Simulation summary

crystal; symmetry; theory; result
Ga3VO7; No. 160; HSE06 hybrid DFT; "calculated smallest direct band-gap energy Eg,dir 5.02 eV; calculated band gap with SOC 4.99 eV"
La5Y3O12; No. 1; HSE06 hybrid DFT; "calculated smallest direct band-gap energy Eg,dir 5.44 eV; calculated band gap with SOC 5.39 eV; crystallographic density Dx 5.65 g/cm^3; ΔE vs. competing phases 13 meV per atom"
LiAlSiO4; No. 7; HSE06 hybrid DFT; calculated smallest direct band-gap energy Eg,dir 7.18 eV
K2Li3Ba2Al3As6; P-4m2; HSE06 hybrid DFT; calculated smallest direct band-gap energy Eg,dir 1.27 eV